First-principles data

crystal, symmetry, system, theory, largest local spin magnetic moment μ_spin [Bohr magnetons]
Rb2AgCuBr4Cl2, I4/mmm, "O_Cl center, 1-in-8 replacement", HSE06 hybrid DFT, 0.247